When the reaction H(g) → H(surface) on Si(111), with one H on each top Si atom, after adsorbing 10.4 H per nm² (1.15 nm² cell) is calculated with rev-vdW-DF2//r2SCAN+rVV10 (remark: r2SCAN+rVV10 missed its lab check on metals; a rebuilt layer, which a real surface needn't reach), the average reaction energy from zero to this coverage is -2.31 eV.
We ran r2SCAN+rVV10 on Sr-substituted rocksalt MgO (2 Sr_Mg per 16-f.u. cell) (one quasi-random cell, stress-free, space group Fmmm) (remark: not checked against measurements) and found that its effective number of nearest neighbors around Mg is 5.8, its maximum displacement of magnesium atoms from their ideal sites is 0.12 Å and its maximum displacement of oxygen atoms from their ideal sites is 0.27 Å.
We ran r2SCAN+rVV10 on HCOOH adsorbed on α-cristobalite SiO2(101) with 2.4 OSiMe3 and 2.4 OH per nm² (coverage 0.61 per nm², reacted: C2H5O2 (with CH3 from the surface, on Si)) (remark: not checked against measurements; one of several forms of this termination; other products may be lower) and found that its adsorption energy of the reacted state relative to the gas-phase molecule (negative if exothermic) is -1.55 eV.
We ran RPBE ΔSCF on r2SCAN+rVV10 geometries on a Zn atom (in CH3Zn; bonded to C, and to 3 Ir of the surface) of reacted ZnMe2 (split into CH3Zn (on Ir) and CH3 (on Ir)) on bare Ir(111) (coverage 0.98 per nm²) (remark: not checked against measurements; other products may be lower) and found that its core-level Zn 2p3/2 binding-energy shift (relative to Zn bonded to 2 C in gaseous ZnMe2, after adding the adsorbate-free surface's work function) is -2.42 eV.
When the etch step (*AsF)(*F)GaF2 → the surface without it + GaF3(g) (GaF3 leaving; once the site has reacted with 3 F2) on bare GaAs(110) (1.35 nm² cell) is calculated with r2SCAN+rVV10 (remark: the saddle covers only part of the step), the Ga-As separation at the saddle point (bond broken in the reaction) is 2.93 Å, the F-Ga separation at the saddle point (bond broken in the reaction) is 2.04 Å and the lower bound on the imaginary frequency of the first-order saddle point is 60 cm-1.
When Al substituting for Cu at the coincidence interface of Al-terminated θ-CuAl2(001) with O-terminated α-quartz SiO2(0001) (substituting for Cu 2.1 Å from the interface plane, one antisite atom per 1.08 nm², matched at 3:5 surface cells, rotated by 15°, SiO2 strained by 3.5% and -0.4%) is calculated with r2SCAN meta-GGA (remark: not checked against measurements; an idealized interface, with no sites tried inside the SiO2; the partner has distorted), the solute binding energy relative to a substitutional site in bulk CuAl2, negative if bound is -0.13 eV.
When aqueous-phase [Al(C2H6O2)(H2O)5]3+ (octahedral, singlet, ligand bound by 1 alcohol OH, protonated at alcohol O and coordinated alcohol O; ligand, in any protonation state: ethylene glycol) is calculated with ωB97M-V/SMD//B3LYP-D4 with no outer waters, the Wiberg bond order from Al to the ligand's alcohol OH is 0.37, the smallest Wiberg bond order among the Al–OH2 bonds is 0.37 and the largest Wiberg index between aluminum and any aqua ligand is 0.40.
We ran r2SCAN+rVV10 on cation-codoped polar orthorhombic HfO2 containing Sc (6.25% of cation sites) and Ta (6.25% of cation sites) (stress-free boundary conditions, one quasirandom Hf28Sc2Ta2O64 simulation cell, whole-cell polarization switching that swaps polar and spacer layers) and found that its volume per cation site at the transition state is 34.92 Å³ and its calculated band gap (at the transition state) is 4.7 eV.